ordered Cs₀.₅K₀.₅F (space group P4/mmm, tetragonal) by optB88-vdW (remark: doubtful: it includes the strain energy of another functional's geometry) -> energy of mixing from CsF and KF in the Fm-3m structure 69.26 meV/atom